Simulation summary

LiNbO3-type ZnSnO3 (space group R3c) by rigid-ion Morse (force field) -> V/N 11.0 Å³ per atom
hexagonal TiNi7 (space group P-6m2, No. 187) by EAM (force field) -> V/N 11.7 Å³ per atom
tetragonal VNi (space group P4/mmm, No. 123) by DFT (PBEsol) -> V/N 11.5 Å³ per atom
cubic In2Ge2S7 (space group Fd-3m, No. 227), at a pressure of 2 GPa by PET-OMAD-S (machine-learned potential) -> V/N 19.7 Å³ per atom